Calculated properties

Q: What does GGA-PBE give for a neutral Si interstitial in SnPbSi2Ge4 (I-4) (32-atom cell, from the pure elements)?
A: The defect formation energy is 2.70 eV.

Q: What does PBE+D3(BJ) give for a free-standing 2D crystal of trigonal IPTi (P3m1) (2L) (remark: doubtful: the gap is so narrow that the bands may be crossed or inverted)?
A: The calculated band gap is 0.04 eV.